{"compound": "Ca2Ir2GeSi", "space_group": "P4mm", "system": "neutral Ge vacancy, 24-atom cell", "method": "TM", "DOS near E_F (about ±0.4 eV) [states/eV per atom]": 0.502}
{"compound": "hexagonal Pt-Zn-Al compound PtZn₂Al", "space_group": "P6₃/mmc", "system": "Ge replacing Al, sublattice concentration 1/8", "method": "GAM", "DOS near E_F (about ±0.4 eV) [states/eV per atom]": 0.224}
{"compound": "MgMn2Cl6", "space_group": "C2/m", "system": "neutral Cl vacancy (next to 1 Mg and 2 Mn), 36-atom cell", "method": "r2SCAN", "remark": "not the ground state", "total spin magnetic moment of the cell [μ_B]": 39, "largest atomic spin magnetic moment [μ_B]": 4.506}
{"compound": "orthorhombic CsAuS (cesium gold sulfide)", "space_group": "Cmcm", "system": "Sb replacing S, sublattice concentration 1/8", "method": "HSE06", "a [Å]": 7.180, "lattice parameter b [Å]": 8.636, "c-axis length [Å]": 7.093, "⟨d_NN⟩ (dopant site, 2-fold coordination) [Å]": 2.579, "atomic volume change ΔΩ/Ω_0 [%]": 3.480}
{"compound": "monoclinic Ag-In-Sn compound Ag₂In₅Sn (010)", "space_group": "Cm", "system": "d_slab = 6.4 Å", "method": "HSEsol", "remark": "doubtful", "work function φ [eV]": 4.20}
{"compound": "tetragonal NaAgGaAlO₄", "space_group": "I-4", "method": "PBEsol", "static dielectric constant": 8.3}
{"compound": "monoclinic Ag-In compound Ag₂In₃ (100)", "space_group": "C2/m", "system": "d_slab = 13.5 Å", "method": "r2SCAN", "average distance from each atom to its closest neighbor [Å]": 2.873, "slab thickness between the outermost nuclei [Å]": 12.22, "closest atom–atom distance [Å]": 2.818}
{"compound": "Mg2SiO4", "space_group": "P-3m1", "system": "Rh substituting for Mg (site 1 of 2), 1 in 12", "method": "HSE06", "calculated ε(lowest unoccupied) − ε(highest occupied) [eV]": 2.375, "total spin magnetic moment of the cell [μ_B]": 1, "largest atomic spin magnetic moment [μ_B]": 0.847}
{"compound": "hexagonal Cr-Al compound CrAl₃ (0001)", "space_group": "P6₃/mmc", "system": "d_slab = 9.1 Å", "method": "r2SCAN", "net magnetic moment μ [μB/atom]": 0.80}
{"compound": "orthorhombic Au₄ZnGe (gold zinc germanide)", "space_group": "Fddd", "system": "(010) facet, d_slab = 11.3 Å", "method": "HSE06", "calculated band gap E_g [eV]": 0.00}
{"compound": "trigonal TaWMo₂C₄ (tantalum tungsten molybdenum carbide)", "space_group": "P3m1", "system": "B replacing C (next to 3 Ta and 3 W), sublattice concentration 1/16", "method": "PBEsol", "substitution energy E_sub [eV]": 1.12}
{"compound": "cubic ZrSc₃N₄ (zirconium scandium nitride)", "space_group": "Pm-3m", "system": "neutral vacant Zr site, 32-atom simulation cell, with respect to the elemental phases", "method": "LAK", "energy of formation [eV]": 4.44}
{"compound": "tetragonal ordered YIn₁.₅Al₁.₅N₄", "space_group": "P-4", "system": "neutral antisite In on the Al sublattice (site 1 of 2), 32 atoms/cell", "method": "HSE06", "average outward breathing displacement of the defect's nearest neighbours [Å]": 0.206, "maximum host-atom displacement Δr_max [Å]": 0.212}
{"compound": "tetragonal BiSO", "space_group": "I4/mmm", "method": "MACE-MPA-0 (machine-learned potential)", "remark": "without LO-TO splitting", "highest-frequency Γ mode without LO–TO splitting [cm-1]": 539}
{"compound": "monoclinic ordered CuIn₀.₅Ga₀.₅SeTe (100)", "space_group": "C2", "system": "d_slab = 14.7 Å", "method": "HSE06", "specific surface energy [J m⁻²]": 0.58}
{"compound": "CuAg3Zn2Si2Te8", "space_group": "C2", "method": "B3PW91", "remark": "doubtful: it includes the strain energy of another functional's geometry", "alloy formation enthalpy from the I-42m parent compounds Cu₂ZnSiTe₄ and Ag₂ZnSiTe₄ [meV per atom]": 5.076}